Computed values

## cubic MgZrMn4 (F-43m, cubic)
r2SCAN+rVV10 results
density of states within about 0.2 eV of the Fermi level: 1.093 states/eV per atom

## tetragonal MoAl2 (P4/mmm, tetragonal)
rev-vdW-DF2 results
density of states within about 0.2 eV of the Fermi level: 0.499 states/eV per atom
mean Fermi velocity: 4.185 10⁵ m/s

## beta-MoB2, at 10 GPa
HSE results
density of states within about 0.2 eV of the Fermi level: 0.247 states/eV per atom

## MgGe2 (R-3m)
GGA-PBEsol results
density of states within about 0.2 eV of the Fermi level: 0.266 states/eV per atom
mean Fermi velocity: 7.901 10⁵ m/s
Drude plasma energy (mean over directions): 4.891 eV
Drude plasma energy (in the basal plane): 4.175 eV
Drude plasma energy (along c): 6.074 eV
resistivity times mean free path, ρλ (mean over directions): 17.79 10⁻¹⁶ Ω m²

## cubic Ti3AlB (Pm-3m, cubic)
mBEEF results
density of states within about 0.2 eV of the Fermi level: 0.560 states/eV per atom

## orthorhombic Zr2Co2Ni (Immm, orthorhombic)
vdW-DF3-opt2 results
density of states within about 0.2 eV of the Fermi level: 1.150 states/eV per atom

## rhombohedral Fe2Ni2In (R-3m, rhombohedral)
r²SCAN results
density of states within about 0.2 eV of the Fermi level: 0.893 states/eV per atom
spin polarisation near the Fermi level: -63.80 %
largest spin moment on one atom: 3.000 μB

## hexagonal MoNi2Al (P6_3/mmc, hexagonal)
GGA-PBEsol results
density of states within about 0.2 eV of the Fermi level: 0.912 states/eV per atom
shear modulus (Hill average): 92.53 GPa
Young's modulus (Hill average): 242.4 GPa
elastic constant C11: 332.2 GPa
elastic constant C12: 152.7 GPa
elastic constant C13: 135.4 GPa

## orthorhombic TaWAl (Fmm2, orthorhombic)
SOGGA results
density of states within about 0.2 eV of the Fermi level: 0.460 states/eV per atom

## FeNi3 (I4/mmm), on the lattice of FePd3
r²SCAN results
density of states within about 0.2 eV of the Fermi level: 0.940 states/eV per atom
mean Fermi velocity: 2.722 10⁵ m/s
spin polarisation near the Fermi level: -67.06 %
largest spin moment on one atom: 3.435 μB
experiment: unstrained FeNi3 (Cu3Au type (L1_2), Pm-3m): ordered moment = 2.97 μB (for Fe, 298 K, neutron diffraction and magnetization)

## hexagonal In2CoSn (P6_3/mmc, hexagonal)
mTASK results
density of states within about 0.2 eV of the Fermi level: 0.386 states/eV per atom
spin polarisation near the Fermi level: -10.32 %
largest spin moment on one atom: 1.542 μB

## In2Au4AsBi (I4/mmm)
HSE results
remark: doubtful: it relaxed to a cell whose proportions differ from the given one's by over 8%
density of states within about 0.2 eV of the Fermi level: 0.306 states/eV per atom